Calculated properties

HSE06+D3(BJ) run on Ge3Cl8 (space group F-43c), at 6 GPa finished: average electron effective mass = 1.46 m0
PBEsol run on YSc2In2N5 (space group I4/mmm, no. 139) finished: average electron effective mass = 0.32 m0
HSE06+D3 run on C6H4N2O (space group P2_1/c, no. 14), at 0.5 GPa (remark: doubtful) finished: average electron effective mass = 4.00 m0
PBEsol run on SbInF6 (space group R-3) (remark: doubtful) finished: average electron effective mass = 0.62 m0
HSE06 run on SnZnS2 (space group P6_3mc, no. 186) finished: average electron effective mass = 0.47 m0
HSE06+D3 run on C4Br4S3 (space group P-1, no. 2), +1.5% biaxial strain in the (010) plane finished: average electron effective mass = 1.95 m0
LDA run on YZnAsO (space group P4/nmm, no. 129) finished: average electron effective mass = 0.26 m0
r2SCAN run on RbCO (space group I4/mmm, no. 139) finished: average electron effective mass = 0.61 m0
MGGAC run on In4Hf2PbO12 (space group P1, no. 1) finished: average electron effective mass = 0.33 m0
r2SCAN run on Ag2SiS3 (space group P2_1/c, no. 14), +1% biaxial strain in the (001) plane finished: average electron effective mass = 0.26 m0
vdW-DF-cx run on Mg2CdZnO4 (space group P3m1, no. 156), +2.4% biaxial strain in the (0001) plane (remark: doubtful: the differences between the cells may be largely numerical noise or rounding) finished: average electron effective mass = 0.23 m0
vdW-DF3-opt2 run on C2H6Se6 (space group P2_1/c, no. 14), -1.5% uniaxial strain along [010] finished: average electron effective mass = 1.72 m0